| Crystal | Symmetry | Case | Theory | Result |
|---|---|---|---|---|
| Sr5Bi3O | No. 62 | temperature: 300 | Boltzmann equation in r²SCAN+rVV10 | ⟨Γ/ω⟩ (phonon BTE, r2SCAN, 300 K) 2.83 %; wave-like tunneling fraction of the lattice thermal conductivity at 300 K from the Boltzmann transport equation with r2SCAN 19.28 % |
| ordered HgTe0.8S0.2 | No. 160 | - | Boltzmann equation in r²SCAN | ⟨Γ/ω⟩ (phonon BTE, r2SCAN, 300 K) 32.90 % |
| MnGe2Se4 | Pnma | temperature: 300 | Boltzmann equation in r²SCAN | ⟨Γ/ω⟩ (phonon BTE, r2SCAN, 300 K) 5.52 %; wave-like tunneling fraction of the lattice thermal conductivity at 300 K from the Boltzmann transport equation with r2SCAN 35.31 % |
| ordered SiTe0.875S0.125 | No. 160 | - | Boltzmann equation in r²SCAN+rVV10 | ⟨Γ/ω⟩ (phonon BTE, r2SCAN, 300 K) 2.45 % |
| MnPdCr4S8 | No. 216 | temperature: 300 | Boltzmann equation in r²SCAN | ⟨Γ/ω⟩ (phonon BTE, r2SCAN, 300 K) 1.27 %; wave-like tunneling fraction of the lattice thermal conductivity at 300 K from the Boltzmann transport equation with r2SCAN 8.83 % |
| LiGeSbTe3 | No. 156 | - | Boltzmann equation in r²SCAN+rVV10 | ⟨Γ/ω⟩ (phonon BTE, r2SCAN, 300 K) 11.26 % |
| Na3ScBr6 | P21/c | temperature: 300 | Boltzmann equation in r²SCAN | ⟨Γ/ω⟩ (phonon BTE, r2SCAN, 300 K) 16.00 % |
| La2SnO | No. 63 | temperature: 300 | Boltzmann equation in r²SCAN | ⟨Γ/ω⟩ (phonon BTE, r2SCAN, 300 K) 2.68 %; wave-like tunneling fraction of the lattice thermal conductivity at 300 K from the Boltzmann transport equation with r2SCAN 4.00 % |
| LuRhO3 perovskite | - | - | Boltzmann equation in r²SCAN | ⟨Γ/ω⟩ (phonon BTE, r2SCAN, 300 K) 17.42 % |
| Si2Se | Cmcm | - | Boltzmann equation in r²SCAN+rVV10 | ⟨Γ/ω⟩ (phonon BTE, r2SCAN, 300 K) 0.63 % |
| cubic NaClO3 | - | - | Boltzmann equation in r²SCAN | ⟨Γ/ω⟩ (phonon BTE, r2SCAN, 300 K) 8.10 % |
| Ag2GeTe2Se | Cc | temperature: 300 | Boltzmann equation in r²SCAN | ⟨Γ/ω⟩ (phonon BTE, r2SCAN, 300 K) 10.25 % |
| Mo2O3 | P4/mbm | temperature: 300, grain: 20 | Boltzmann equation in r²SCAN+rVV10 | ⟨Γ/ω⟩ (phonon BTE, r2SCAN, 300 K) 1.20 %; wave-like tunneling fraction of the lattice thermal conductivity at 300 K from the Boltzmann transport equation with r2SCAN 1.77 % |
| CuAuS | No. 57 | temperature: 300 | Boltzmann equation in r²SCAN | ⟨Γ/ω⟩ (phonon BTE, r2SCAN, 300 K) 14.18 % |
| ZnSnF4 | No. 2 | - | Boltzmann equation in r²SCAN | ⟨Γ/ω⟩ (phonon BTE, r2SCAN, 300 K) 20.98 % |
| rock-salt CdS | Fm-3m | - | Boltzmann equation in r²SCAN+rVV10 | ⟨Γ/ω⟩ (phonon BTE, r2SCAN, 300 K) 9.76 % |